With r²SCAN, we obtain for Ti at the Ga position in GaP (total spin moment of 0 μB in the +1 charge state and 1 μB in the 0 charge state) (remark: such energies were too low in their lab check) a vertical emission energy if radiative (electron capture at charge +1) of 1.16 eV, a vertical photoionization energy (electron release from charge 0) of 1.40 eV, a vertical emission energy if radiative (hole capture at charge 0) of 0.45 eV and a vertical photoionization energy (hole release from charge +1) of 0.69 eV.

With r²SCAN+rVV10 with HSE06 band edges, we obtain for Pd at the Mo position in 2H-MoSe2 (space group P63/mmc, #194) a highest stable charge of 1 e.

With r²SCAN+rVV10, we obtain for Cu2O(111) from a bare start, with 2.4 O per nm² substituted, each by 2 Cl (simulation cell with a 1.24 nm² cross-section parallel to the surface) (remark: a rebuilt layer, which a real surface needn't reach; from a provisional projection) a mean Cl-Cu ICOHP (added Cl bonded to 2 Cu) of -2.29 eV and a mean Cl-Cu bond order ICOBI (added Cl bonded to 2 Cu) of 0.33.

With ωB97M-V//ωB97X-D3(BJ), we obtain for the pre-reactive complex in the gas-phase reaction of SnCl4 with HN(CH3)2 forming Sn(N(CH3)2)Cl3 and HCl (multiplicity = 1) (remark: not checked against measurements) an enthalpy at 298 K relative to the separated reactants of -80.7 kJ/mol.

With r²SCAN-D4/SMD//B3LYP-D4 with no outer waters, we obtain for the formation of [La(C2H3O2)2(H2O)5]⁺ from [La(C2H3O2)(H2O)8]²⁺ and C2H3O2⁻ with release of 3 H2O in aqueous solution (ligand, in any protonation state: acetate) (remark: the same calculation in ωB97M-V/SMD missed its lab check; the method's mean absolute error on like measurements is 10.1 log units) a log10 of the binding constant at 25 °C of 6.3.

Calculations on N on O's site with added H near the interface of amorphous Al2O3 on amorphous InGaZnO4 (0.2 Å into the amorphous InGaZnO4 from interface 1) with r²SCAN (remark: one site in one model; includes a wider rearrangement of the stack; its depth differs with its charge; the passivant doesn't stay bonded at the defect; an unsure charge correction; not checked against measurements) yield a binding energy (positive if bound) relative to a free H atom (Fermi level at the VBM of amorphous InGaZnO4) of 4.20 eV and a binding energy (positive if bound) relative to a free H atom (Fermi level at mid-gap of amorphous InGaZnO4) of 3.45 eV.

Calculations on a N-on-Ga antisite defect in GaN (charge -2, spin 1, about C1 symmetry, nucleus: Ga with 4 N at 1.91 to 1.93 Å, 1.91 Å from the atom with the most spin) with PBEsol on HSE06 geometries (remark: the state is in doubt; the ground state is unsure) yield a quadrupole coupling eQVzz/h of ⁶⁹Ga of 24.5 MHz and a net spin on the atom (in its Voronoi cell) of 0.061 electrons.

Calculations on Hf at the Cu/TaN coincidence phase boundary, (111) plane of Cu against the Ta-terminated (0001) plane of WC-type TaN (most stable interstitial site that displaces no host atom, one solute atom per 0.66 nm², matched at 4:3 surface cells, rotated by 30°, TaN strained by -0.6% and -0.6%) with r²SCAN (remark: not checked against measurements; an idealized interface, with no sites tried inside the TaN) yield a segregation energy from a substitutional site in bulk Cu (negative if bound) of 1.22 eV.

With RPBE on rescaled r²SCAN geometries, we obtain for a freestanding 0.72-nm-thick (0001)-oriented thin film of TaN (space group P-6m2, #187) (5-atomic-layer slab, Ta termination on both surfaces, ordered F overlayer adsorbed on the upper one at a coverage of 6.7 atoms/nm²) (remark: this method missed its lab check on elements' work functions) a work function (mean of the top and bottom faces) of 4.66 eV.

Calculations on the interstitial O-O pair in Mo (space group Im-3m, #229) (108-site supercell, 3.87 Å apart, sharing 1 host neighbour, one O beside 4 Mo, one O beside 5 Mo) with r²SCAN yield a change in the relaxation volume on pairing of 0.1 Å³, a largest displacement of a host atom of 0.40 Å, a Bader charge of O (the lower of its 2 distinct values) of -1.26 e, a Bader charge of O (the higher of its 2 distinct values) of -1.25 e, a shortest O-Mo distance (the lower of its 2 distinct values) of 1.93 Å and a shortest O-Mo distance (the higher of its 2 distinct values) of 1.97 Å.

Calculations on an In atom (with a share of the trapped electrons; neighbours O at 2.13, 2.13, 2.28 and 2.31 Å; nearest metal In at 2.91 Å; 1.91 Å from the defect) at an O vacancy with one H 3.4 Å away (charge -1; as H on metal; the missing O was bonded to 2 In, 1 Ga and 1 Zn; the metals nearest to the vacant site are In at 1.9 Å, In at 1.9 Å, In at 2.5 Å, Zn at 2.5 Å and Ga at 3.3 Å) in amorphous In-Ga-Zn-O (In:Ga:Zn = 3:1:1) with LAK on r²SCAN geometries (remark: such values missed their lab check, which had only other elements; a learned potential made the glass; metals trap two of the electrons, and in HSE06 such forms are almost never as stable as charge +1) yield a quadrupole coupling C_Q of ¹¹⁵In of -329 MHz and a field-gradient asymmetry η of 0.52.

Calculations on nitrogen interstitial in the subsurface region of Al3Ti(110) (Al-terminated) (1.4 × 10¹⁴ N atoms/cm², most stable position in the 2.15–5 Å depth range) with rev-vdW-DF2 (remark: this method missed its lab check on pure metals) yield an absorption energy (N taken from gaseous NH3 minus 3/2 H2, negative if exothermic) of -0.26 eV and an energy relative to N on the surface of 0.28 eV.

Calculations on the complex formed by an interstitial H atom and Zn at the Sn position in rutile SnO2 (space group P42/mnm, #136) (minimum-energy configuration at every charge state) with HSEsol (remark: the supercell may bias an open shell's anisotropy; not checked against measurements) yield a slope of the formation energy with tensile biaxial strain in the (001) plane (charge 0) of -86 meV/%, a slope of the formation energy with tensile strain under uniaxial stress along [100] (charge 0, minimum over orientations) of -21 meV/% and a slope of the formation energy with tensile strain under uniaxial stress along [100] (charge 0, maximum over orientations) of -13 meV/%.

Calculations on interstitial H near the Ge(001)/HfO2 interface (d = 2.3 Å into Ge, interface 2, lower Ge (001)/HfO2, q = +1: bonded to 2 Ge, q = -1: bonded to 1 Ge) with HSE06 (remark: one site in one model; one charge is only metastable; its depth differs with its charge; this method missed its lab check) yield a transition level above valence band of amorphous HfO2 (0/-1) of 0.88 eV and a transition level below conduction band of amorphous HfO2 (0/-1) of 4.67 eV.

Calculations on the recoil ejection of Ge from the surface of bare rutile GeO2(110) (Ge sitting 1.48 Å below the top atom, 5-fold coordinated to substrate O, kicked straight out along the normal, lateral cell area 1.07 nm², 0 K) with r²SCAN yield a mean length of its Ge-O bonds to the surface (before the kick) of 1.86 Å, a Bader charge of the kicked Ge (before the kick) of 2.34 e and a mean Bader charge of the O bonded to it (before the kick) of -1.18 e.

With r²SCAN+rVV10//rev-vdW-DF2, we obtain for RhF6 adsorbed on Rh(111) with a precoverage of 6.0 CH3 nm⁻² (1.01 nm² of surface per periodic cell) (remark: the same calculation in rev-vdW-DF2 missed its lab check on clean surfaces; the energy of spin polarization is rev-vdW-DF2's; the search may have missed a lower arrangement of the layer; the slab's lower magnetic state isn't used) an adsorption energy (negative if bound) of -5.62 eV and a change in adsorption energy from the clean surface (positive if weaker) of -0.90 eV.